Computed values

amorphous SiO2 capped with amorphous ZrO2, O vacancy (charge +1; spin moment 1 μB; 2.8 Å into the amorphous ZrO2 from the interface; nearest its centre are O at 1.6 Å, O at 1.6 Å and Zr at 1.6 Å) in a stack by PBEsol on HSE06 geometries (remark: atoms' shifts narrowly missed their lab check; one small model of the interface; includes a wider rearrangement of the stack; atoms move off their sites) => initial-state O 1s BE shift due to the defect for the atom with the highest of 3 distinct values 3.2 Å from its center 0.69 eV, initial-state contribution to the defect-induced O 1s binding-energy shift of an atom 3.3 Å from the defect's center 0.59 eV, initial-state contribution to the defect-induced O 1s binding-energy shift of an atom 3.4 Å from the defect's center 0.01 eV, defect-induced ΔEB(Zr 3d) (initial state, one atom 3.5 Å from the defect center, lower of 2 distinct values there) 0.09 eV, initial-state Zr 3d BE shift due to the defect for the atom with the higher of 2 distinct values 3.5 Å from its center 0.34 eV
Si3Ge (P-4m2) with Se on 6.25% of the Ge sites (7.5×10²⁰ cm⁻³), ordered alloy, periodic array of neutral dopants, at the undoped r2SCAN lattice, no spin-orbit coupling by HSE06 on r2SCAN geometries (remark: not checked against measurements; a negative gap means that bands overlap; its carriers are neither clearly free nor bound) => theoretical doped-supercell band gap (filled to empty bands, sampled k-points) -0.061 eV
the aqueous cleavage of the Si-Br bond of Si(SiH3)3-Br (a cluster model of silicon after a halogen's etch) by water (helped by H3PO4), 3 further explicit waters, etchant at 1 mol/L, associative path by LC-ωPBE-D3(BJ)/SMD//B3LYP-D4 (remark: this method missed its lab check; another of the molecules may react from a side branch more easily; rough, as its top isn't a saddle) => Gibbs free energy barrier at 25 °C (largest rise from the reactants or any preceding minimum) 34.5 kJ/mol, log10 of the per-bond transition state theory rate in s⁻¹ at 25 °C in 1 M etchant 6.8
ZnTe (F-43m), Be on Zn's site, with the pure elements as reservoirs by r2SCAN+rVV10 with HSE06 band edges (remark: not checked against measurements) => formation energy with the Fermi level at midgap 0.26 eV, most stable charge state with the Fermi level at midgap 0.00 e
beta-silicon nitride, Pd_Si center, charge -2, spin 1, about Cs symmetry, nucleus: Pd with 4 N at 2.03 to 2.06 Å, part of the defect and with the most spin by DD-PBE0 on HSE06 geometries => spin-up minus spin-down electron count in the atom's Voronoi cell 1.262 electrons
sinoite (disilicon dinitride oxide), (P_Si–C_N) defect complex, charge -1, spin 1/2, about C1 symmetry, nucleus: O with 1 Si at 1.63 Å and 1 P at 1.74 Å, 1.74 Å from the atom with the most spin by hybrid DFT (HSE06) (remark: this charge is never the stable one) => atomic p spin population ρp (PAW sphere) 0.115 electrons
oxidative addition reaction Ru(C6H6) + PH3 → RuH(C6H6)(PH2) in the gas phase by CCSD(T)//ωB97X-D3(BJ) (ωB97X-V for some structures) (remark: the same calculation in ωB97M-V missed its lab check on activation energies; its basis overbinds saddles with such heavy atoms, so the barrier is probably too low) => enthalpy barrier at 298 K with respect to the free reactants on the singlet potential energy surface -132.2 kJ/mol
HZO (HfZrO4) (P2_1, monoclinic), Re_Zr center, an ordered alloy by DFT (r2SCAN) (remark: the spin is unsure) => number of unpaired spins in charge state -3 0.0, number of unpaired spins in charge state -5 0.0, local magnetic moment on the Re atom in charge state +2, within its PAW sphere 0.80 μ_B, local magnetic moment on the Re atom in charge state +1, within its PAW sphere 1.62 μ_B, local magnetic moment on the Re atom in charge state 0, within its PAW sphere 2.47 μ_B, local magnetic moment on the Re atom in charge state -1, within its PAW sphere 1.76 μ_B
O-deficient, Y-doped monoclinic Hf0.25Zr0.75O2 (P21/c), 6.25% of cation sites holding Y and 1.56% of O sites empty for charge neutrality, stress-free, one quasi-random Zr23Hf7Y2O63 cell by r2SCAN+rVV10 => calculated density 6.653 g cm⁻³, effective polar optical phonon frequency 346 1/cm
In2O3 (Ia-3) doped with hydrogen to 4.8×10²⁰ cm⁻³ (1.04% of the oxygen sites), periodic array of neutral dopants, at the undoped r2SCAN lattice, no spin-orbit coupling by TASK on r2SCAN geometries (remark: not checked against measurements) => number of conduction electrons per impurity atom 1
N2* dissociation into 2 N* on the Al/Ru-terminated RuAl(110) surface by RPBE//rev-vdW-DF2 (remark: not checked against measurements) => energy of reaction with all species adsorbed separately -0.40 eV
cleavage of the Ge–O bond by H3PO4 in water for the Ge(OH)3-OGe(OH)3 cluster model of GeO2, 4 further explicit waters, etchant at 1 mol/L, associative path by r2SCAN-D4/SMD//B3LYP-D4 (remark: this method missed its lab check) => Gibbs energy change ΔG for forming the prereaction complex from the separated reactants at 25 °C -4.7 kJ/mol, ΔG_TS1 relative to the sum of the isolated reactants (Ge–O bond making, T = 25 °C) 20.3 kJ/mol, Gibbs free energy of the first intermediate (adduct) relative to the separated reactants at 25 °C 7.3 kJ/mol, Gibbs free energy of the second transition state (H transfer) relative to the separated reactants at 25 °C 12.5 kJ/mol, ΔG(IM2) relative to isolated reactants (adduct, T = 25 °C) 13.9 kJ/mol, relative Gibbs energy of TS3 (Ge-O scission, 25 °C, separated reactants = 0) 21.1 kJ/mol